According to revTPSS, NbCr3 (Immm, no. 71) (remark: doubtful: it includes the strain energy of another functional's geometry) has an E_f of 0.14 eV atom⁻¹.
At the MS2 level, CaRuPdIn (F-43m) (remark: doubtful: it includes the strain energy of another functional's geometry) shows an E_f of -0.14 eV atom⁻¹.
According to SOGGA, SrLaIr (P3m1, no. 156) has an E_f of -0.23 eV atom⁻¹.
At the RPA@r2SCAN level, Ta3Pd (Pm-3n, no. 223) shows an E_f of -0.16 eV atom⁻¹.
According to DFT (r2SCAN), V2Ru2PtAu3 (Fmmm) (remark: doubtful) has an E_f of -0.06 eV atom⁻¹.
According to DFT (r2SCAN), LaMn2Ga2 (I4/mmm, no. 139) (remark: not the ground state) has an E_f of -0.44 eV atom⁻¹.
According to mBEEF, Mg3Rh4Al (P4/mmm, no. 123) has an E_f of -0.78 eV atom⁻¹.
At the PET-OMat-S (machine-learned potential) level, MoTa2V3C3 (P3m1, no. 156) shows an E_f of -0.47 eV atom⁻¹.